{"formula": "a shorted capacitor of tetragonal (P4mm) KNbO3 (001) between SrO-ended SrMoO3(001) electrodes", "case": "17 cation planes thick, ending in NbO2, cubic perovskite SrMoO3 strained to fit the film, abrupt single-domain model", "xc": "r2SCAN+rVV10", "remark": "this method missed its lab check; sensitive to the k-mesh; carriers spilled into the film in r2SCAN+rVV10, so barriers and fields reflect a pinned band edge, not the interface; rough, as the potential in the film isn't linear; includes any change in the interface's bonding", "ferroelectric modulation of the electron barrier height (polarisation away from minus towards the electrode) [eV]": 0.00, "change in electron barrier height on polarisation reversal (away from the electrode minus towards it, rescaled to a thick film) [eV]": -0.01, "effective screening length λ_eff [angstrom]": -0.001}
{"formula": "a shorted capacitor of wurtzite Al0.67Sc0.33N (0001) between Co-ended CoAl(001) electrodes", "case": "8 cation planes thick, ordered alloy with zigzag chains of the rarer cation, CsCl-type CoAl strained to fit the film, abrupt single-domain model", "xc": "RPBE on r2SCAN+rVV10 geometries", "remark": "the same calculation in r2SCAN+rVV10 missed its lab check; sensitive to spin; includes any change in the interface's bonding", "ferroelectric modulation of the electron barrier height (polarisation away from minus towards the electrode) [eV]": 1.08}
{"formula": "(001)-oriented polar orthorhombic ZrO2 (space group Pca2_1) between short-circuited (111)-oriented silver electrodes", "case": "thickness 8 cation planes, fcc-Ag strained in plane to the ferroelectric, atomically sharp interfaces, monodomain, polarization with respect to the cubic fluorite phase", "xc": "RPBE on r2SCAN+rVV10 geometries", "remark": "the same calculation in r2SCAN+rVV10 missed its lab check; the electrode is strained by up to 5.3%; includes any change in the interface's bonding", "ferroelectric modulation of the electron barrier height (polarisation away from minus towards the electrode) [eV]": 0.14}
{"formula": "shorted parallel-plate capacitor made of (0001)-oriented WZ AlN and (111)-oriented, nitrogen-terminated TiN electrodes", "case": "single-domain film of 8 cation layers, sharp interfaces, rocksalt TiN electrodes strained to the film lattice", "xc": "PBEsol with a finer k-mesh on r2SCAN+rVV10 geometries", "remark": "the same calculation in r2SCAN+rVV10 missed its lab check; an electrode reconstructed; sensitive to the k-mesh; includes any change in the interface's bonding", "ferroelectric modulation of the electron barrier height (polarisation away from minus towards the electrode) [eV]": -0.44}
{"formula": "a shorted capacitor of wurtzite AlN (0001) between Ag(111) electrodes", "case": "8 cation planes thick, fcc Ag strained to fit the film, abrupt single-domain model", "xc": "TASK on r2SCAN+rVV10 geometries", "remark": "the same calculation in r2SCAN+rVV10 missed its lab check; the electrode is strained by up to 5.3%; an electrode reconstructed; includes any change in the interface's bonding", "ferroelectric modulation of the electron barrier height (polarisation away from minus towards the electrode) [eV]": 1.47}
{"formula": "short-circuited SrRuO3/PbTiO3/SrRuO3 (001) capacitor with a tetragonal P4mm film and RuO2-terminated electrodes", "case": "thickness 17 cation planes, terminated by PbO, SrRuO3 in the cubic perovskite structure strained to match the ferroelectric, abrupt junctions, single-domain state", "xc": "PBEsol on r2SCAN+rVV10 geometries", "remark": "the same calculation in r2SCAN+rVV10 missed its lab check; a band edge is near the Fermi level in r2SCAN+rVV10, so carriers may spill into the film; includes any change in the interface's bonding", "ferroelectric modulation of the electron barrier height (polarisation away from minus towards the electrode) [eV]": 1.18}
{"formula": "short-circuited Pt/PbZr0.5Ti0.5O3/Pt heterostructure (tetragonal P4mm film, all layers (001)-oriented)", "case": "17 cation planes thick, ending in (Zr,Ti)O2, ordered alloy, fcc Pt strained to fit the film, abrupt single-domain model", "xc": "PBEsol with a finer k-mesh on r2SCAN+rVV10 geometries", "remark": "the same calculation in r2SCAN+rVV10 missed its lab check; includes any change in the interface's bonding", "ferroelectric modulation of the electron barrier height (polarisation away from minus towards the electrode) [eV]": 0.43}
{"formula": "a shorted capacitor of wurtzite Al0.75Sc0.25N (0001) between C-ended TaC(111) electrodes", "case": "8 cation planes thick, ordered alloy with zigzag chains of the rarer cation, rock-salt TaC strained to fit the film, abrupt single-domain model", "xc": "PBEsol with a finer k-mesh on r2SCAN+rVV10 geometries", "remark": "the same calculation in r2SCAN+rVV10 missed its lab check; includes any change in the interface's bonding", "ferroelectric modulation of the electron barrier height (polarisation away from minus towards the electrode) [eV]": -0.69}
{"formula": "short-circuited Pt/PbTiO3/Pt heterostructure (tetragonal P4mm film, all layers (001)-oriented)", "case": "9 cation planes thick, ending in PbO, fcc Pt strained to fit the film, abrupt single-domain model", "xc": "PBEsol with a finer k-mesh on r2SCAN+rVV10 geometries", "remark": "the same calculation in r2SCAN+rVV10 missed its lab check; the film is so thin that its interfaces distort its middle; includes any change in the interface's bonding", "ferroelectric modulation of the electron barrier height (polarisation away from minus towards the electrode) [eV]": 0.26}
{"formula": "Pt(111)/wz-Ga0.67Sc0.33N(0001)/Pt(111) heterostructure under short-circuit conditions", "case": "8 cation layers, ordered zigzag chains of the minority cation, mismatch taken up by straining the fcc Pt, abrupt interfaces, no domain walls", "xc": "spin-polarized r2SCAN+rVV10 on geometries relaxed without spin", "remark": "the same calculation in r2SCAN+rVV10 missed its lab check; includes any change in the interface's bonding", "ferroelectric modulation of the electron barrier height (polarisation away from minus towards the electrode) [eV]": -0.27}
{"formula": "a shorted capacitor of polar (Pca21) Hf0.5Zr0.5O2 (001) between Mo(110) electrodes", "case": "8 cation planes thick, ordered alloy, bcc Mo strained to fit the film, abrupt single-domain model, polarization counted from cubic fluorite, with W in place of all the outermost cations and 1 O added for each outermost cation at its top interface, at the bottom electrode", "xc": "LDA on r2SCAN+rVV10 geometries", "remark": "the same calculation in r2SCAN+rVV10 missed its lab check; includes any change in the interface's bonding", "ferroelectric modulation of the electron barrier height (polarisation away from minus towards the electrode) [eV]": 0.18}
{"formula": "(111)-oriented polar orthorhombic Hf0.5Zr0.5O2 (space group Pca2_1) between short-circuited (0001)-oriented ruthenium electrodes", "case": "6 cation planes thick, ordered alloy, hcp Ru strained to fit the film, abrupt single-domain model, polarization counted from cubic fluorite, with 1/4 O added for each outermost cation at its top interface, at the bottom electrode", "xc": "r2SCAN+rVV10", "remark": "this method missed its lab check; includes any change in the interface's bonding", "ferroelectric modulation of the electron barrier height (polarisation away from minus towards the electrode) [eV]": -0.21, "change in electron barrier height on polarisation reversal (away from the electrode minus towards it, rescaled to a thick film) [eV]": -0.20, "effective screening length λ_eff [angstrom]": -0.027}